DFT results

CaInSnH in P3m1 by r²SCAN (remark: without LO-TO splitting) -> highest-frequency Γ mode without LO–TO splitting 1216 cm^-1
sodium bismuth sulfide (NaBiS2) in #166 by GGA-PBEsol (remark: without LO-TO splitting) -> highest-frequency Γ mode without LO–TO splitting 252 cm^-1